According to PET-OMAD-S (machine-learned potential), PdRu6 in R-3m (remark: without LO-TO splitting) has a top optical phonon of 242 cm⁻¹.
According to DFT (r2SCAN), BaCu2HgP2 in P-3m1 has a volume of 20 Å³ per atom.
At the HSEsol level, Hf3Se4Te2 in C2/m (at 2 GPa) shows a calculated band gap of 0.2 eV.
According to DFT-PBEsol, N5Ti4W in I4/mmm has an energy of formation of -1.6 eV per atom.
According to DFT-PBEsol, CoNi5Pd in Imm2 has a net moment of 0.8 μB per atom.
According to HSE06+D3, Al4CCl6O in R3m (at 1 GPa) has a calculated smallest direct gap of 3.339 eV.
At the DFT (r2SCAN) level, Ag2BeSnTe4 in Fmm2 shows a lattice constant a of 8.615 Å, a lattice constant b of 8.616 Å, a lattice constant c of 13.07 Å, a density of 5.843 g/cm³ and a mean distance to the nearest neighbour of 2.598 Å.
According to SCAN+rVV10, GeMg2P4Si in I-4 has a volume of 21 Å³ per atom.
At the DFT (r2SCAN) level, ZrAlNi6 in P4/mmm (on the lattice of ZrCoNi6) shows a bulk modulus of 201 GPa.
At the hybrid DFT (HSE06) level, MnRhP in P-62m shows a volume of 14 Å³ per atom.
At the PET-MAD-S 1.6 (machine-learned potential) level, Sb4Y2Zn in P-4m2 shows an elastic constant C44 of 32.95 GPa, a Poisson's ratio (Hill average) of 0.276, a longitudinal speed of sound in a polycrystal of 3.916 km/s, a transverse speed of sound in a polycrystal of 2.180 km/s and an elastic Debye temperature of 242.8 K.
At the r2SCAN+rVV10 level, Co2FeMnNi8 in P-31m shows a density of states within about 0.4 eV of the Fermi level of 0.888 states/eV per atom, a spin polarisation near the Fermi level of -66.22 % and a largest spin moment on one atom of 3.420 μB.